Computed values

amorphous InGaZnO₄ generated with a cooling rate of 270 K/ps, O atom (neighbours Ga at 1.87 Å (which has 4 O), Ga at 2.04 Å (5 O), Zn at 2.24 Å (5 O), In at 2.25 Å (6 O), Zn at 2.48 Å (3 O); 3.72 Å from the defect) at an O vacancy (charge 0; the missing O was bonded to 1 In and 2 Zn; nearest metals Zn at 1.4 Å, In at 1.7 Å, Zn at 1.8 Å, In at 3.2 Å and Zn at 3.5 Å) by r2SCAN with a full core hole (remark: such values missed their lab check; a learned potential made the glass; the structure isn't a minimum in HSE06) → O K-edge XANES onset shift (same atom, with defect minus without) -0.20 eV, shift in the center of gravity of the O K-edge absorption relative to the same atom without the defect -0.01 eV
amorphous In-Ga-Zn oxide (In:Ga:Zn = 2:1:1), O atom (of a hydroxyl; neighbours In at 2.16 Å (which has 5 O), In at 2.22 Å (6 O); H at 0.980 Å; 0.98 Å from the defect) at interstitial H (charge +1; as a hydroxyl; nearest metals Zn at 2.5 Å, In at 2.6 Å, In at 2.7 Å, In at 2.9 Å and In at 3.2 Å) by r2SCAN with a full core hole (remark: such values missed their lab check; a learned potential made the glass) → O K-edge XANES onset shift (same atom, with defect minus without) 1.91 eV, shift in the center of gravity of the O K-edge absorption relative to the same atom without the defect 0.91 eV
amorphous In-Ga-Zn oxide (In:Ga:Zn = 4:1:1), O atom (of those within 4 Å) whose 1s level changes most at an O vacancy (charge +2) by r2SCAN with a full core hole (remark: such values missed their lab check; a learned potential made the glass; some sites include a lasting rearrangement of the glass) → mean change in the oxygen K-edge X-ray absorption onset energy of the same atom on introducing the defect (3 sites coordinated to 2 In and 1 Ga) -0.33 eV, shift of the onset of the O K-edge absorption (relative to the same atom without the defect, mean over the 3 sites where it's bonded to 2 In, 1 Ga and 1 Zn) -0.36 eV, shift of the onset of the O K-edge absorption (relative to the same atom without the defect, mean over the 3 sites where it's bonded to 3 In) -0.17 eV, ⟨ΔE_centroid⟩ (O K-edge XAS, same atom with defect minus without, mean over 16 sites) -0.07 eV, defect-induced shift of the O K-edge XAS centroid for the same atom (lowest of 16 sites) -0.41 eV, O K-edge absorption centroid shift relative to the same atom without the defect, maximum over 16 sites 0.75 eV
amorphous In-Zn-O with In:Zn = 1:3, O atom (neighbours Zn at 1.93 Å (which has 4 O), Zn at 2.08 Å (4 O), In at 2.13 Å (4 O), In at 2.48 Å (6 O); 1.81 Å from the defect) at an O vacancy (charge +2; the missing O was bonded to 4 In; nearest metals In at 2.2 Å, In at 2.5 Å, In at 2.6 Å, In at 2.6 Å and Zn at 2.9 Å) by r2SCAN with half a core hole (remark: such values missed their lab check; a learned potential made the glass) → O K-edge XANES onset shift (same atom, with defect minus without) -0.15 eV, shift in the center of gravity of the O K-edge absorption relative to the same atom without the defect -0.39 eV
amorphous phase of In-Ga-Zn-O with 10:1:1 cation stoichiometry, O atom (of a hydroxyl; neighbours Zn at 2.12 Å (which has 4 O), In at 2.19 Å (5 O), In at 2.20 Å (6 O); H at 0.982 Å; 0.98 Å from the defect) at interstitial H (charge +1; as a hydroxyl; nearest metals In at 2.5 Å, In at 2.6 Å, Zn at 2.8 Å, In at 3.1 Å and Ga at 3.3 Å) by LAK with a full core hole on r2SCAN geometries (remark: such values missed their lab check; a learned potential made the glass) → O K-edge XANES onset shift (same atom, with defect minus without) 2.49 eV, shift in the center of gravity of the O K-edge absorption relative to the same atom without the defect 0.88 eV
amorphous phase of In-Ga-Zn-O with 1:1:4 cation stoichiometry, O atom (neighbours Zn at 1.87 Å (which has 4 O), Zn at 2.07 Å (4 O), In at 2.10 Å (5 O), Zn at 2.44 Å (5 O); 3.99 Å from the defect) at an O vacancy (charge 0; the missing O was bonded to 1 Ga and 2 Zn; nearest metals Ga at 1.5 Å, Zn at 1.7 Å, Zn at 1.7 Å, Zn at 3.4 Å and Zn at 3.4 Å) by LAK with a full core hole on r2SCAN geometries (remark: such values missed their lab check; a learned potential made the glass) → O K-edge XANES onset shift (same atom, with defect minus without) -0.07 eV, shift in the center of gravity of the O K-edge absorption relative to the same atom without the defect -0.39 eV
amorphous phase of In-Ga-Zn-O with 1:2:1 cation stoichiometry, O atom (of a hydroxyl; neighbours Zn at 2.02 Å (which has 5 O), Zn at 2.19 Å (4 O), In at 2.21 Å (5 O); H at 0.978 Å; 0.98 Å from the defect) at interstitial H (charge +1; as a hydroxyl; nearest metals Zn at 2.3 Å, Ga at 2.5 Å, In at 2.7 Å, Zn at 2.8 Å and Ga at 3.0 Å) by LAK with a full core hole on r2SCAN geometries (remark: such values missed their lab check; a learned potential made the glass; includes a lasting rearrangement of the glass) → O K-edge XANES onset shift (same atom, with defect minus without) 2.05 eV, shift in the center of gravity of the O K-edge absorption relative to the same atom without the defect 0.82 eV
amorphous In-Ga oxide (In:Ga = 3:1), O atom (of a hydroxyl; neighbours In at 2.18 Å (which has 6 O), In at 2.21 Å (5 O), In at 2.24 Å (6 O); H at 0.988 Å; 0.99 Å from the defect) at interstitial H (charge +1; as a hydroxyl; nearest metals In at 2.5 Å, In at 2.6 Å, In at 2.8 Å, In at 2.9 Å and In at 2.9 Å) by r2SCAN with half a core hole (remark: such values missed their lab check; a learned potential made the glass) → O K-edge XANES onset shift (same atom, with defect minus without) 2.29 eV, shift in the center of gravity of the O K-edge absorption relative to the same atom without the defect 1.62 eV